Calculated properties

- (CH3)2NNH2 adsorbed on the Mo(110) surface with 2.3 preadsorbed EtCp ligands per nm², simulation cell of 1.75 nm² in the surface plane: RPBE//rev-vdW-DF2 (remark: the same calculation in rev-vdW-DF2 missed its lab check on clean surfaces) adsorption energy E_ads (negative = bound) 0.52 eV